We ran LDA on ordered Zn0.25Hg0.75S (Amm2) and found that its min. optical phonon freq. at Γ (imag. as negative) is 20.07 cm-1. We ran r2SCAN on KSrTlCl6 (P312) and found that its min. optical phonon freq. at Γ (imag. as negative) is 13.90 cm-1, its orientationally averaged electronic relative permittivity εr,∞ is 2.688 and its directionally averaged long-wavelength refractive index is 1.639. We ran BEEF-vdW on CuAu-ordered CuInS2 (P-4m2) and found that its min. optical phonon freq. at Γ (imag. as negative) is 63.80 cm-1. When Cu3Sn (P6_3/mmc) is calculated with PET-MAD-S 1.6 (machine-learned potential), the min. optical phonon freq. at Γ (imag. as negative) is 74.74 cm-1. We ran PBEsol on MgPtRhIn (F-43m) and found that its min. optical phonon freq. at Γ (imag. as negative) is 122.6 cm-1. We ran PBEsol on BeCd2Te3 (P3m1) and found that its min. optical phonon freq. at Γ (imag. as negative) is 20.69 cm-1. We ran HISS on LaZn4Pd (F-43m) and found that its min. optical phonon freq. at Γ (imag. as negative) is 23.01 cm-1. When Na2YbCl4 (I4/mmm) is calculated with PET-OMat-S (machine-learned potential), the min. optical phonon freq. at Γ (imag. as negative) is -62.29 cm-1. We ran r2SCAN on Mg2SiO4 (Cmc2_1) (pressure: 5 GPa) and found that its min. optical phonon freq. at Γ (imag. as negative) is 108.2 cm-1, its orientationally averaged electronic relative permittivity εr,∞ is 3.068 and its directionally averaged long-wavelength refractive index is 1.752. When Mg2SiO4 (forsterite, Pnma) at ambient pressure is measured, the refractive index is 1.66 (at 589 nm). When Li5Pd (P-62m) (on the lattice of Mg5Pd) is calculated with optB88-vdW, the min. optical phonon freq. at Γ (imag. as negative) is 90.92 cm-1. We ran r2SCAN on Ga3Al3P5As (P3m1) and found that its min. optical phonon freq. at Γ (imag. as negative) is 49.95 cm-1, its mean phonon thermal conductivity κph at a temperature of 300 K is 46.92 W/(m K), its phonon thermal conductivity κph in the plane normal to c at 300 K is 54.89 W/(m K) and its mean phonon thermal conductivity κph at 300 K, excluding phonon-isotope scattering is 47.88 W/(m K). When MgYZr2C (P4/mmm) is calculated with PBEsol, the min. optical phonon freq. at Γ (imag. as negative) is 135.4 cm-1, the phonon contribution to the basal-plane electrical resistivity at 300 K is 58.01 μΩ·cm, the phonon resistivity ρph parallel to c at T = 300 K is 38.24 μΩ·cm, the EPC constant λ is 0.510 and the electron mean free path (EMFP) at 300 K is 3.840 nm. When HfMnCuRh (F-43m) (on the lattice of HfMnIrRh) is calculated with PET-OMat-S (machine-learned potential), the min. optical phonon freq. at Γ (imag. as negative) is 108.2 cm-1. We ran HSE06 on CaAuZn2Si (I4mm) (ε = -3.6% along [100], all other strain components zero) and found that its min. optical phonon freq. at Γ (imag. as negative) is 94.09 cm-1. When open-framework Si (Si24) ((010) in-plane biaxial strain of +1%) is calculated with HSE06, the min. optical phonon freq. at Γ (imag. as negative) is 63.74 cm-1. We ran r2SCAN on BaSi6N8O (Imm2) ((001) in-plane biaxial strain of -2.4%) and found that its min. optical phonon freq. at Γ (imag. as negative) is 80.36 cm-1, its orientationally averaged electronic relative permittivity εr,∞ is 3.979 and its directionally averaged long-wavelength refractive index is 1.995.